We ran DFT-PBEsol on Cd3HgZn2Te6 (space group P3m1) and found that its hole mass (harmonic mean over directions) is 0.112 m_e, its shear modulus (Hill average) is 16.20 GPa, its Young's modulus (Hill average) is 43.23 GPa, its elastic constant C11 is 65.20 GPa and its elastic constant C12 is 34.05 GPa.

When rhombohedral NaSnAs (space group R3m, No. 160) is calculated with DFT-PBEsol, the hole mass (harmonic mean over directions) is 0.394 m_e, the shear modulus (Hill average) is 17.19 GPa, the Young's modulus (Hill average) is 43.36 GPa, the elastic constant C11 is 71.23 GPa and the elastic constant C12 is 19.51 GPa.

When tetragonal BaRaPb2F8 (space group P4/mmm, No. 123) is calculated with DFT-PBEsol, the hole mass (harmonic mean over directions) is 2.668 m_e, the shear modulus (Hill average) is 23.57 GPa, the Young's modulus (Hill average) is 63.25 GPa, the highest zone-centre vibration of the computed cell is 323.4 cm⁻¹, the energy of mixing from BaRa3F8 and BaPb3F8 in the Pm-3m structure is 8.601 meV/atom and the Poisson's ratio (Hill average) is 0.342.

We ran DFT (LDA) on tetragonal CsLi2TeBr (space group I4mm, No. 107) and found that its hole mass (harmonic mean over directions) is 0.972 m_e.

When monoclinic Ba5N2S2 (space group C2/m, No. 12) is calculated with hybrid DFT (HSE06), the hole mass (harmonic mean over directions) is 2.103 m_e, the shear modulus (Hill average) is 15.15 GPa, the Young's modulus (Hill average) is 40.36 GPa, the highest zone-centre vibration of the computed cell is 352.4 cm⁻¹, the Poisson's ratio (Hill average) is 0.332 and the longitudinal speed of sound in a polycrystal is 3.537 km/s.

We ran DFT (r2SCAN) on monoclinic ordered CdAs0.25P1.75 (space group P2, No. 3) and found that its hole mass (harmonic mean over directions) is 0.590 m_e, its shear modulus (Hill average) is 27.85 GPa, its Young's modulus (Hill average) is 70.92 GPa, its highest zone-centre vibration of the computed cell is 444.3 cm⁻¹, its energy of mixing from CdAs2 and CdP2 in the I4122 structure is 6.962 meV/atom and its Poisson's ratio (Hill average) is 0.273.

When tetragonal BeZn3S4 (space group I-42m, No. 121) is calculated with r²SCAN+D3(BJ), the hole mass (harmonic mean over directions) is 0.449 m_e.

When cubic BNbO4 (space group F-43m, No. 216) is calculated with BLYP (remark: doubtful), the hole mass (harmonic mean over directions) is 2.033 m_e.

We ran MGGAC on orthorhombic CaMg3C8 (space group Immm, No. 71) and found that its hole mass (harmonic mean over directions) is 1.436 m_e.

When trigonal HfZr2S2Se4 (space group P3m1, No. 156) is calculated with r²SCAN+D3(BJ), the hole mass (harmonic mean over directions) is 0.291 m_e.

We ran vdW-DF2 on monoclinic Sc7InO12 (space group Pm, No. 6) (remark: doubtful) and found that its hole mass (harmonic mean over directions) is 1.194 m_e.

We ran DFT-PBEsol on triclinic In2AlGa3P6 (space group P1, No. 1) and found that its hole mass (harmonic mean over directions) is 0.211 m_e, its shear modulus (Hill average) is 43.53 GPa, its Young's modulus (Hill average) is 110.2 GPa, its highest zone-centre vibration of the computed cell is 432.2 cm⁻¹, its energy of mixing from InAl2P3 and InGa2P3 in the Cc structure is 1.332 meV/atom and its Poisson's ratio (Hill average) is 0.266.

We ran BLYP on orthorhombic Ag3Au3TaNbS8 (space group C222, No. 21) and found that its hole mass (harmonic mean over directions) is 0.746 m_e and its energy of mixing from Ag6TaNbS8 and Au6TaNbS8 in the P-4m2 structure is 2.253 meV/atom.

When CuAu-ordered GaAlN2 (space group P-4m2) (at 12 GPa) is calculated with DFT (LDA), the hole mass (harmonic mean over directions) is 0.575 m_e.

When monoclinic K2Tl3InCl6 (space group C2, No. 5) is calculated with DFT-PBEsol (remark: doubtful), the hole mass (harmonic mean over directions) is 0.892 m_e.

We ran DFT-PBEsol on CsRbCaF4 (space group I4mm) (remark: doubtful) and found that its hole mass (harmonic mean over directions) is 2.982 m_e.

When rhombohedral AgKH2 (space group R3m, No. 160) is calculated with vdW-DF3-opt2, the hole mass (harmonic mean over directions) is 0.898 m_e.

When orthorhombic SrScCuTe3 (space group Cmcm, No. 63) is calculated with DFT (r2SCAN), the hole mass (harmonic mean over directions) is 0.307 m_e, the shear modulus (Hill average) is 19.06 GPa, the Young's modulus (Hill average) is 49.93 GPa, the Poisson's ratio (Hill average) is 0.310 and the longitudinal speed of sound in a polycrystal is 3.485 km/s.

We ran r²SCAN+D3(BJ) on triclinic Sb2OSeS (space group P1, No. 1) (remark: doubtful) and found that its hole mass (harmonic mean over directions) is 0.568 m_e.

We ran DFT-PBEsol on tetragonal Li2HgSiSe4 (space group I-4, No. 82) (remark: doubtful) and found that its hole mass (harmonic mean over directions) is 1.040 m_e.

We ran rev-vdW-DF2 on orthorhombic MgTlInSnS4 (space group I222, No. 23) and found that its hole mass (harmonic mean over directions) is 0.494 m_e.

When RbAlSbH (space group R3m) is calculated with AK13, the hole mass (harmonic mean over directions) is 0.323 m_e.

When monoclinic TlHgFCl2 (space group P21/m, No. 11) is calculated with rVV10, the hole mass (harmonic mean over directions) is 1.442 m_e.

When monoclinic BaRaSr4S6 (space group C2/m, No. 12) is calculated with DFT-PBEsol, the hole mass (harmonic mean over directions) is 0.518 m_e, the shear modulus (Hill average) is 30.11 GPa, the Young's modulus (Hill average) is 75.15 GPa, the highest zone-centre vibration of the computed cell is 254.6 cm⁻¹, the energy of mixing from RaSr2S3 and BaSr2S3 in the P-3m1 structure is 1.378 meV/atom and the Poisson's ratio (Hill average) is 0.248.

When monoclinic AlB5Sb5As (space group Pm, No. 6) is calculated with DFT (r2SCAN), the hole mass (harmonic mean over directions) is 0.206 m_e.

We ran DFT-PBEsol on trigonal SnCd2Zn3Te6 (space group P3m1, No. 156) and found that its hole mass (harmonic mean over directions) is 0.479 m_e.

We ran mBEEF on rhombohedral Ca4MgSe5 (space group R-3m, No. 166) and found that its hole mass (harmonic mean over directions) is 0.557 m_e.

When monoclinic Y3Al2InN6 (space group C2/m, No. 12) is calculated with TM, the hole mass (harmonic mean over directions) is 0.600 m_e.

When rhombohedral BiAuTe2 (space group R-3m, No. 166) is calculated with DFT (r2SCAN) (remark: doubtful), the hole mass (harmonic mean over directions) is 0.582 m_e.

When rhombohedral ordered Mg0.5Cd0.25Zn0.25O (space group R3m, No. 160) is calculated with DFT-PBEsol, the hole mass (harmonic mean over directions) is 1.122 m_e, the shear modulus (Hill average) is 77.42 GPa, the Young's modulus (Hill average) is 199.9 GPa, the elastic constant C11 is 266.6 GPa and the elastic constant C12 is 104.5 GPa.

We ran DFT (r2SCAN) on rhombohedral SnHg2Zn2Te5 (space group R3m, No. 160) and found that its hole mass (harmonic mean over directions) is 0.197 m_e.

When monoclinic NaSbO2 (space group C2/c, No. 15) is calculated with optB88-vdW, the hole mass (harmonic mean over directions) is 0.955 m_e.